Computed values

We ran HISS on a-Al$_2$O$_3$/a-SiO$_2$ interface with a nearby oxygen vacancy (z = 2.1 Å into amorphous Al$_2$O$_3$, with z = 0 at interface 1) (remark: one site in one model; an unsure charge correction; a lower structure may be missing; the same calculation in HSE06 missed its lab check) and found that its (+2/0) charge transition level above the VBM of amorphous Al$_2$O$_3$ is 4.67 eV.